{"formula": "Na3AsS4 (sodium tetrathioarsenate)", "sg": "#217", "case": "constrained to the Na3PS4 lattice", "xc": "DFT (PBEsol)", "static dielectric constant": 10.9}
{"formula": "SnSi3O8", "sg": "#71", "xc": "DFT (PBEsol)", "static dielectric constant": 26.4}
{"formula": "chalcopyrite MgSiAs2", "sg": "I-42d", "xc": "DFT (PBE)", "remark": "doubtful", "static dielectric constant": 12.5}
{"formula": "MgZnSe2", "sg": "#156", "case": "uniaxially strained by +2.25% along [0001]", "xc": "DFT (PBEsol)", "static dielectric constant": 8.9}
{"formula": "AlBNP", "sg": "#187", "xc": "PBE+D3(BJ)", "remark": "doubtful", "static dielectric constant": 16.0}
{"formula": "In2Al3PAs4", "sg": "#8", "xc": "DFT (PBE)", "remark": "doubtful", "static dielectric constant": 13.6}
{"formula": "ScAlN2", "sg": "#166", "xc": "DFT (PBE)", "static dielectric constant": 33.7}
{"formula": "CaBr2 (calcium dibromide)", "sg": "#164", "xc": "PBE+D3(BJ)", "static dielectric constant": 5.6}